Compound	System	Functional	Remark	Result
free-standing (011) slab of polar orthorhombic (Pca21) ZrO2 with 3 cation layers	polar axis [001], no adsorbates, faces labeled by the initial (as-cut) polarization direction	HSE06 on r2SCAN+rVV10 geometries	not checked against measurements; the film left that phase as it relaxed, and what it became depends on the search	surface excess energy per unit area relative to the parent crystal, averaged over both sides 1.299 J/m^2; energy with respect to the bulk monoclinic (P21/c) phase 1084.9 meV per cation; difference in vacuum energy level, positively poled face minus negatively poled face -1.44 eV
unsupported 2-cation-layer HfO2 (001) slab cleaved from the monoclinic P21/c phase	in-plane lattice: relaxed, reference area: as cut, surfaces: bare	LDA on r2SCAN+rVV10 geometries	not checked against measurements; the film left that phase as it relaxed, and what it became depends on the search	surface excess energy per unit area relative to the parent crystal, averaged over both sides 1.076 J/m^2; energy with respect to the bulk monoclinic (P21/c) phase 885.1 meV per cation; absolute difference in E_vac between the top and bottom surfaces 0.00 eV
free-standing Hf0.5Zr0.5O2 slab (parent phase: tetragonal P42/nmc, orientation: (112), cation layers: 8)	indices based on a 3.6 × 3.6 × 5.2 Å unit cell, alternating Hf/Zr layers, 3 substitution(s) of 2 F for one O per 37 Å² on each side	one-shot HSE06 on r2SCAN+rVV10 orbitals and geometries	not checked against measurements; the film left that phase as it relaxed, and what it became depends on the search	surface excess energy per unit area, averaged over the top and bottom surfaces and referenced to the crystal and free HF and H2O at 0 K -1.180 J/m^2; energy measured from bulk monoclinic (P21/c) and reservoirs of free HF and H2O at 0 K -211.7 meV per cation